Computed values

Q: What does RPBE//rev-vdW-DF2 give for the dissociation of adsorbed CH<sub>3</sub>CH<sub>2</sub>OH into adsorbed CH<sub>3</sub>CHOH and H on Rh(111) with 1.9 preadsorbed Cp ligands per nm² (1.57 nm² cell) (remark: the reactant is unbound in this method, so this means little)?
A: The activation energy from the adsorbed reactant is 0.75 eV.

Task: estimate the optB88-vdW//rev-vdW-DF2 result for the reaction Ru(chd)(CO)3* → Ru(cyclo[CH2CHCHCHCHCH])(CO)3* + H* on Ru(10-15) (chd: 1,3-cyclohexadiene) (remark: the same calculation in rev-vdW-DF2 missed its lab check; the barrier may be far too high, as the path may not begin at the reactant's lowest pose; it probably has a faster way to split).
Answer: activation energy from the adsorbed reactant 1.37 eV

Task: estimate the optB88-vdW//rev-vdW-DF2 result for the reaction AlI3* → AlI2* + I* on Al/Ni-terminated NiAl(110) precovered with 8.5 CO per nm² (0.94 nm² cell) (remark: the same calculation in rev-vdW-DF2 missed its lab check on clean surfaces' barriers).
Answer: activation energy from the adsorbed reactant 0.68 eV

Q: What does RPBE//rev-vdW-DF2 give for the reaction IrCp(CO)2* → IrCp(CO)* + CO* on Ir(211) precovered with 7.7 O per nm² (1.82 nm² cell) (remark: an adsorbed state may be short-lived; the reactant is unbound in this method, so this means little)?
A: The activation energy from the adsorbed reactant is 0.19 eV.

Q: What does RPBE//rev-vdW-DF2 give for the reaction Pt(CH3)2(CO)2* → Pt(CH3)(CO)2* + CH3* on Pt(111)?
A: The activation energy from the adsorbed reactant is 0.99 eV and the E<sub>TS</sub> − E(gas-phase reactant) is -0.12 eV.

Q: What does RPBE//rev-vdW-DF2 give for the reaction HfCp2(NH)* → HfCp2* + NH* on Hf/N-terminated HfN(100) (remark: an adsorbate's ring lies on the surface, and has nearly left its metal; the barrier may be far too high, as the path may not begin at the reactant's lowest pose)?
A: The activation energy from the adsorbed reactant is 1.95 eV.

Q: What does RPBE//rev-vdW-DF2 give for the surface reaction SiH(CH<sub>3</sub>)<sub>3</sub>* → SiH(CH<sub>3</sub>)<sub>2</sub>* + CH<sub>3</sub>* on the (110) facet of Mo precovered with 2.3 acac nm⁻² (1.75 nm² cell, acac: acetylacetonate) (remark: the layer has a lower arrangement that the search missed; only an estimate, as no saddle converged; further bonds break past the saddle; the reactant is unbound in this method, so this means little)?
A: The activation energy from the adsorbed reactant is 2.33 eV.

Q: What does RPBE//rev-vdW-DF2 give for CH<sub>3</sub>OH* dissociation to CH<sub>2</sub>OH* + H* on the RuAl(110) surface exposing both Al and Ru?
A: The activation energy from the adsorbed reactant is 0.85 eV and the E<sub>TS</sub> − E(gas-phase reactant) is 0.69 eV.

Q: What does RPBE//rev-vdW-DF2 give for the reaction SiHCl* → SiCl* + H* on Si/Ti-terminated C54-TiSi2(131) (axes a < b < c) (remark: further bonds break past the saddle)?
A: The activation energy from the adsorbed reactant is 0.40 eV.

Q: What does rev-vdW-DF2 give for the reaction Al(CH3)2(Cp)* → Al(CH3)2* + (Cp)* on Al-terminated θ-CuAl2(001) (remark: this method missed its lab check; an adsorbate's ring lies on the surface, and has nearly left its metal; DFT didn't follow the whole path)?
A: The activation energy from the adsorbed reactant is 0.17 eV.

Task: estimate the RPBE//rev-vdW-DF2 result for the reaction CH<sub>2</sub>N* → CH<sub>2</sub>* + N* on Al-terminated D023-ZrAl<sub>3</sub>(110).
Answer: activation energy from the adsorbed reactant 1.37 eV

Task: estimate the optB88-vdW//rev-vdW-DF2 result for the elementary step SiF<sub>3</sub>I* → SiF<sub>2</sub>I* + F* on the Si-terminated (210) surface of HfSi (cell with b < c < a) (remark: the same calculation in rev-vdW-DF2 missed its lab check; only an estimate, as no saddle converged).
Answer: activation energy from the adsorbed reactant 0.44 eV and E<sub>TS</sub> − E(gas-phase reactant) -0.33 eV